Computed values

Bi4Sn4InSb3 (P3m1) was studied in r2SCAN+rVV10, where its shear modulus equals 23 GPa and its Young's modulus equals 58 GPa. Within r2SCAN+rVV10, SnInSiAs (R3m) is found to have a bulk modulus of 62 GPa. SnCoAg2S4 (I-4) was studied in r2SCAN+rVV10, where its largest atomic moment equals 2.29 μB, its magnetisation equals 0.00 T and its lead of parallel spins over the best other order equals -14 meV per magnetic atom. Within HSE, Al3Ga3SrBa3O12Te (P1) is found to have a lattice thermal conductivity along a at 300 K by the Boltzmann equation in HSE06 of 1.23 W/(m K), a lattice thermal conductivity along b at 300 K by the Boltzmann equation in HSE06 of 1.21 W/(m K), a lattice thermal conductivity along c at 300 K by the Boltzmann equation in HSE06 of 1.24 W/(m K), a free path beyond which half of the heat is carried at 300 K by the Boltzmann equation in HSE06 of 35.2 nm, a mean lattice thermal conductivity with one isotope of each element at 300 K by the Boltzmann equation in HSE06 of 1.26 W/(m K) and a share of the heat-carrying phonons' scattering that is by four-phonon collisions at 300 K by the Boltzmann equation in HSE06 of 12.9 %.